First-principles data

When rhombohedral Ba₃Cd₂As₂S₂ [R-3m, no. 166] is calculated with HSE06, the calculated smallest direct band-gap energy E_g,dir is 1.44 eV.

When orthorhombic LaNi₂Zn₅ [Immm, no. 71] is calculated with r2SCAN, the ρ_calc is 7.45 g/cm3, the E_compound − E_competing phases is 54 meV per atom, the atomization energy per atom is 2.86 eV per atom and the Fermi-level density of states is 0.52 per eV per atom.

When the (001) surface of Pd6AsS [Pmc21] is calculated with r2SCAN (remark: on the second side of (001), with the saddle 0.04 eV below the gas), the activation barrier E_a for dissociative adsorption of H₂(g) calculated with the r2SCAN functional is 0 eV.

We ran r2SCAN+rVV10 on tetragonal FrCdAs [P4/nmm, no. 129] and found that its shear modulus μ is 16 GPa and its Young's modulus is 40 GPa.

We ran HSEsol on Ba2Bi2O5 [Pbam] and found that its magnetic moment per atom is 0.00 μB per atom.

When tetragonal K₆Li₄Ba₅Mg₅H₃₀ [I-4, no. 82] is calculated with r2SCAN+U ΔSCF, scaled to measurement (remark: in a strongly distorted host), the est. first 4f-to-5d transition energy of Ce(III) in absorption is 1.84 eV.

When tetragonal Ta₄W₁₈SbP [P4mm, no. 99] is calculated with PBEsol, the shear modulus μ is 137 GPa and the Young's modulus is 350 GPa.

When Ta2O5 (phase not stated) is measured, the formation enthalpy is -2100 kJ/mol (298 K). We ran HSE06 on cubic Ta₂O₅ [Fm-3m, no. 225] and found that its formation enthalpy is -2.81 eV per atom.

When rhombohedral BiAlO₃ is calculated with r2SCANh, the calculated E_gap is 4.21 eV.

We ran r2SCAN on orthorhombic CsBaF₃ [Pnma, no. 62] and found that its mean atomic volume is 24.6 Å^3/atom.

When Cs2CaZrO4 [Pbcm] (no spin) is calculated with r2SCAN+rVV10, the calculated smallest direct band-gap energy E_g,dir is 3.31 eV.

We ran r2SCAN+rVV10 on trigonal GaOF [P-3, no. 147] and found that its mean atomic volume is 10.8 Å^3/atom.

We ran r2SCAN on a neutral missing In atom in HgIn₂S₄ thiospinel and found that its change in total supercell magnetisation on introducing a vacancy is 0.00 μ_B.

When monoclinic Ge₄Si₅O₁₈ [C2, no. 5] is calculated with HSE06, the calculated smallest direct band-gap energy E_g,dir is 6.69 eV.

When orthorhombic Na₂YF₅ [Cmcm, no. 63] is calculated with r2SCAN, the mean atomic volume is 13.2 Å^3/atom.

We ran r2SCAN on BaLa3Cu4O12 [Im-3] and found that its magnetic moment per atom is 0.00 μB per atom.